tetragonal MoCo₄Ni₃ [I4/mmm] (at 6 GPa) was studied in vdW-DF2, where its DOS near EF (about ±0.2 eV) equals 1.058 states/eV per atom, its DOS spin polarization near EF equals -34.13 % and its maximum local spin moment equals 0.811 μ_B.
Within TASK, orthorhombic TiCu₃Al₈ [C222] (at 12 GPa) is found to have a DOS near EF (about ±0.4 eV) of 0.312 states/eV per atom.
Within HSE06+D3, C4H8N2O2Se [P-1] (+3% uniaxial strain along [010]) is found to have a largest Se–ligand distance in the first coordination shell of 1.931 angstrom and a mean lateral strain ε_lat of -0.751 %.
orthorhombic ordered Ta₀.₅Nb₀.₅O₂ [Pmn2₁] (at 10 GPa) was studied in r2SCAN meta-GGA, where its calculated band-gap energy equals 0.00 eV.
Within PET-OMat-S+D3(BJ) (machine-learned potential), Hf2Zr2S7Se [P3m1] is found to have an E_form of -1.65 eV atom⁻¹.
orthorhombic Ti₅Al₃ [Cmmm] was studied in r2SCAN meta-GGA, where its DOS near EF (about ±0.2 eV) equals 0.785 states/eV per atom.
La2MnRu3As4 [P-4m2] was studied in SevenNet-0 (machine-learned potential), where its bulk modulus K equals 104 GPa.
Pt2S2SeTe [P21/m] (at 1 GPa) was studied in rMS-RPBEl, where its calculated band-gap energy equals 0.00 eV.